Computed values

At the SevenNet-l3i5 (machine-learned potential) level, NiV (space group Cmmm, no. 65) shows an atomic volume of 12 Å³ per atom. According to MS-B86bl, ZrAgInAl (space group Pmmm) has an atomic volume of 19 Å³ per atom. According to HSE06+D3(BJ), SnTi2Se6 (space group P-3m1, no. 164) has an atomic volume of 22 Å³ per atom. According to MACE-MPA-0 (machine-learned potential), Pt3La4O8 (space group I4/mmm, no. 139) has an atomic volume of 15 Å³ per atom. According to OFR2, Co3BeTa2 (space group R-3m, no. 166) has an atomic volume of 12 Å³ per atom. At the MS0 level, Sn2Au2La (space group I4/mmm, no. 139) shows an atomic volume of 24 Å³ per atom. According to LDA, Ir2CaBaN2 (space group P-4m2, no. 115) has an atomic volume of 18 Å³ per atom. At the r²SCAN level, Al5NP4 (space group I-4, no. 82) shows an atomic volume of 18 Å³ per atom. At the N12 level, VTiZrSi6 (space group Cm, no. 8) shows an atomic volume of 14 Å³ per atom. According to HSE06, AlTa (space group P213, no. 198) has an atomic volume of 17 Å³ per atom. At the PET-OMAD-S+D3(BJ) (machine-learned potential) level, InGa7Se6S2 (space group P3m1) (at 1 GPa) shows an atomic volume of 22 Å³ per atom. According to r²SCAN, SiGe (space group P21) (-1% uniaxial strain along [100]) has an atomic volume of 19 Å³ per atom.